Computed values

r²SCAN predicts that Zn_Ag in tetragonal Al₂Ag₂La [I4/mmm, no. 139] (1 out of 10) has a lattice constant a of 4.515 Å, a c of 10.49 Å, an avg. dopant–NN distance (4 neighbors) of 2.600 Å and a change in average atomic volume of -0.616 %.